crystal & symmetry & system & theory & remark & result \\
\hline
H-terminated Si$_{0.5}$Ge$_{0.5}$(001)-(2×1) apart from the reaction site, pseudomorphically strained to Si (−2.0%) & - & reaction Cl* + H* → HCl(g) (recombinative desorption) at neighbouring atoms of two dimers in one row (Ge-Cl and Ge-H), periodic surface cell, 2.36 nm² & rev-vdW-DF2//r2SCAN+rVV10 & not checked against measurements; a state with two lone dangling bonds may have a lower, spin-polarized form; one random arrangement of the alloy & net reaction energy to the desorbed, separated products 2.27 eV; reaction energy, final state = products on the surface before desorption 1.99 eV; E$_{des}$ of the gaseous product 0.29 eV \\
gas-phase reaction AlMe(OMe)2 → Al(OMe)2 + Me & - & - & ωB97M(2)//PBE0-D3(BJ) & not checked against measurements & enthalpy of bond dissociation at 298 K 355.4 kJ mol⁻¹ \\
amorphous In-Ga oxide (In:Ga = 3:1) & - & O atom (bonded to 2 In and 1 Ga; 2.48 Å from the defect) at interstitial H (charge -1; as H on metal; nearest metals Ga at 1.7 Å, In at 1.7 Å, Ga at 2.6 Å, In at 2.9 Å and In at 3.4 Å) & DFT-r2SCAN & not checked against measurements; a learned potential made the glass; usually not the lowest form at this charge; includes a lasting rearrangement of the glass; without the cell's charged background, about 0.2 eV higher per unit of positive charge; with the core hole its sign may differ & O 1s binding energy shift without final-state effects, relative to the O average in the defect-free film -0.40 eV; O 1s binding energy shift in the initial-state approximation, relative to the same atom without the defect -0.28 eV \\
InF$_3$(01$\bar{1}$2) surface & - & reaction In(OCH3)* + 2 F* → In vacancy + InF2(OCH3)(g) at a top In atom (originally bonded to 6 F), 1.17 nm^2 surface supercell & HSE06-D3(BJ)//r2SCAN+rVV10 & not checked against measurements & ΔE$_{des}$ of the etch product 5.05 eV \\
dissociation step *Ti(NH$_2$)(HI)I$_3$ → *Ti(NH$_2$)I$_3$ + *HI on the (100) facet of TiN terminated by both N and Ti & - & - & harmonic transition-state theory on rev-vdW-DF2 & this method missed its lab check on barriers; a pose with a barely broken bond is lower; the path may rise further; only an estimate, as no saddle converged & decadic logarithm of the forward rate coefficient in s⁻¹ at 200 °C 12.2; decadic logarithm of the forward rate coefficient in s⁻¹ at 300 °C 12.2; decadic logarithm of the forward rate coefficient in s⁻¹ at 400 °C 12.2 \\
low-density amorphous InGaZnO$_4$ (5.53 g/cm³) & - & O atom (bonded to 1 In and 2 Ga; 2.86 Å from the defect) at an O vacancy holding one H (charge -1; as H on metal; the missing O was bonded to 1 Ga and 2 Zn; nearest metals Ga at 1.8 Å, Zn at 2.1 Å, Zn at 2.6 Å, In at 2.9 Å and Ga at 3.1 Å) & LAK on r2SCAN geometries & such values missed their lab check; a learned potential made the glass; the structure isn't a minimum in HSE06; it may ionize in a larger cell; metals trap two of the electrons, and in HSE06 such forms are almost never as stable as charge +1; includes a lasting rearrangement of the glass & ¹⁷O quadrupolar coupling constant C_Q 4.94 MHz \\
bixbyite In$_2$O$_3$ & Ia$\bar{3}$, #206 & Fe atom occupying an In lattice site, In site in a shell of 6 O, mean radius 2.18 Å, charge states +2 and +1 with net moments of 3 μB and 4 μB respectively, the +1 state being metastable & r2SCAN + one-dimensional multiphonon theory with HSE06 coupling & a lower electronic state was found; from an extrapolated curve; other routes probably dominate; depends on where the coupling is taken; such values missed their lab check badly, and real capture can be far faster & direct multiphonon electron capture cross-section at 300 K, charge state +2 2e-14 cm² \\
CN adsorbed on the O-precovered (10.7 nm⁻²), Al/Ni-terminated NiAl(110) surface & - & cell cross-section 0.94 nm^2 & rev-vdW-DF2 & the surface itself rearranges & nearest-neighbour C_ads–Ni_surf distance 1.90 angstrom; nearest-neighbour C_ads–Al_surf distance 2.12 angstrom; nearest-neighbour N_ads–Al_surf distance 1.90 angstrom; r(C–N) within the adsorbate 1.23 angstrom \\
a-InGaZnO (In:Ga:Zn = 5:1:6) & - & 90 O atoms, pristine structure from quench run 1 & HSE06 on r2SCAN geometries & such values missed their lab check; a learned potential made the glass & absolute oxygen-17 quadrupolar coupling C_Q averaged over all oxygen atoms 3.03 MHz; mean absolute ¹⁷O C_Q of the 17 OM3 sites (M = metal) 4.18 MHz; mean absolute ¹⁷O C_Q of the 72 OM4 sites (M = metal) 2.77 MHz \\
gaseous TiCpH3⁻ & - & doublet, anion of: (cyclopentadienyl)trihydridotitanium & ωB97X-D3(BJ) & - & shortest Ti–C bond length (central atom to ligand) 2.358 angstrom; center-to-ligand d$_{max}$(Ti–C) 2.469 angstrom; shortest Ti–H bond length (central atom to ligand) 1.792 angstrom; center-to-ligand d$_{max}$(Ti–H) 1.818 angstrom; minimum cyclopentadienyl–titanium–hydrogen angle 109 °; largest cyclopentadienyl–Ti–H angle 131 ° \\
NH$_2$NH adsorbate on the Hf/N-terminated HfN(100) facet & - & - & rev-vdW-DF2 & this method missed its lab check; the program warned about an electronic state & formation energy referenced to gas-phase NH$_3$ and H$_2$ 0.11 eV \\
Ir(CH$_2$CHCH$_2$)(CO)* → Ir(CH$_2$CHCH$_2$)* + CO* step on the Si-terminated IrSi(011) surface, indexed with b < a < c & - & - & harmonic transition-state theory on rev-vdW-DF2 & this method missed its lab check on barriers; the barrier may be too low, as DFT didn't follow the whole path & decadic logarithm of the forward rate coefficient in s⁻¹ at 200 °C 4.0; decadic logarithm of the forward rate coefficient in s⁻¹ at 300 °C 5.6; decadic logarithm of the forward rate coefficient in s⁻¹ at 400 °C 6.7; lg(k$_{rev}$/s⁻¹) at 300 °C, site-normalised, unit coverages 7.5 \\
CHCCHCHCCH adsorbed on W(110) & - & - & r2SCAN+rVV10//rev-vdW-DF2 & the same calculation in rev-vdW-DF2 missed its lab check on binding energies & harmonic-oscillator adsorption free energy at 10 Pa, 200 °C -7.86 eV; harmonic-oscillator adsorption free energy at 10 Pa, 300 °C -7.52 eV; harmonic-oscillator adsorption free energy at 10 Pa, 400 °C -7.18 eV \\
TaO(OH)$_2$-NHTaO(OH)$_2$ + H$_3$O⁺ acid hydrolysis reaction (aq, Ta–N cleavage, cluster model of oxidized Ta nitride surface) & - & reactants plus 3 explicit H2O, etchant conc. 1 M, hydrolysis route & ωB97M-V/C-PCM//B3LYP-D4 & this method missed its lab check; includes the metal's uptake of water; the metal may hold too few waters; forms with a further bridge, which can be much lower, were left out & ΔG of the reactant complex vs. separated reactants (25 °C) -125.4 kJ mol⁻¹; Gibbs free energy of activation for Ta–N bond cleavage at 25 °C relative to the separated reactants -75.4 kJ mol⁻¹; ΔG of the product complex vs. separated reactants (25 °C) -131.8 kJ mol⁻¹ \\
reaction IrO(Cp)* → Ir(Cp)* + O* on Ir(111) & - & - & optB88-vdW//rev-vdW-DF2 & this method puts whole depositions too far uphill & reaction energy relative to isolated adsorbed species, without coadsorbate interactions -0.25 eV \\
the aqueous cleavage of the Ge-Ge bond of GeH2F-GeH3 (a cluster model of germanium) by OH⁻ & - & 3 further explicit waters, etchant at 1 mol/L, associative path & PBE0-D3(BJ)/SMD//B3LYP-D4 & this method missed its lab check; no saddle was found, so a constrained structure stands in for it; in ωB97M-V/SMD it lies below a neighboring minimum, so is no barrier from that side & ΔG of TS1 for Ge-O bond formation at 25 °C with respect to the separate reactants 31.0 kJ mol⁻¹ \\
AlI* + H* -> Al* + HI* on IrAl(110) (Al/Ir termination) & - & - & RPBE//rev-vdW-DF2 & probably too high; only an estimate, as no saddle converged & transition-state energy relative to the separately adsorbed reactants 2.40 eV \\
single gas-phase pair of neutral B and Hf atoms & - & lowest-energy spin-unrestricted solution found & scalar-relativistic r2SCAN & - & net number of unpaired electrons at 1 Å 1; net number of unpaired electrons at 1.1 Å 1; net number of unpaired electrons at 1.2 Å 1; net number of unpaired electrons at 1.3 Å 1; net number of unpaired electrons at 1.4 Å 1; net number of unpaired electrons at 1.5 Å 1 \\
the reaction 2 MoOCl4(g) + 7/6 Si3H8(g) → MoSi2(s) + MoO2Cl2(g) + 3/2 SiCl4(g) + 14/3 H2(g) & - & - & optB88-vdW//rev-vdW-DF2 & this method missed its lab check, putting depositions too far uphill & electronic contribution to the reaction energy -5.02 eV; ΔG at 200 °C with each gas at 1 bar -6.99 eV; ΔG at 300 °C with each gas at 1 bar -7.36 eV; ΔG at 400 °C with each gas at 1 bar -7.72 eV \\
cubic rocksalt (B1) AlN with 58.3% scandium substitution on the cation sublattice & - & fully relaxed Sc$_{28}$Al$_{20}$N$_{48}$ supercell, one special quasi-random structure & DFT-r2SCAN & - & lattice constant a 4.333 angstrom \\
SiHCH$_3$ adsorbed on the Si-terminated TiSi(210) surface (b < c < a) & - & - & rev-vdW-DF2 & - & nearest-neighbor distance from adsorbate Si to surface Si 2.37 angstrom; nearest-neighbour Si_ads–Ti_surf distance 2.50 angstrom; nearest-neighbour H_ads–Ti_surf distance 1.91 angstrom; r(C–H) within the adsorbate 1.10 angstrom; r(C–Si) within the adsorbate 1.89 angstrom; r(Si–H) within the adsorbate 1.61 angstrom \\
Fe in place of Ti paired with a vacancy of O at the head-to-tail 90° domain wall on (101) in tetragonal PbTiO3 & - & charge +1, defect at (0.5, 0.5, 0.5) and (0, 0.5, 0.5) of the non-polar parent's cell, one defect per 89 Å² of wall & LDA on r2SCAN+rVV10 geometries & not checked against measurements; the periodic cell distorts the wall's potential step; uncorrected for its images' field, which can attract the wall & domain-wall binding energy of the defect (positive = bound) 0.128 eV; abs(ΔE) between the two domains 0.219 eV \\
Al3Ti & I4/mmm & Ru on Al's site, the 4d Al site, D022 structure & PBEsol + defect scattering theory & not checked against measurements & direction-averaged residual resistivity per atomic percent in the dilute limit 46.1 μΩ cm per at.% \\
gaseous Ga(OH)2 & - & name: dihydroxogallium & ωB97M-V//ωB97X-D3(BJ) & - & Ga 4s character of the orbital vacated on vertical ionization 43 %; O 2p character of the orbital vacated on vertical ionization 32 %; Ga 4p character of the orbital vacated on vertical ionization 16 %; contribution from outside the free atoms' occupied shells to the orbital emptied by vertical ionisation 7 %; rms radius of the hole orbital for vertical ionization 1.7 angstrom \\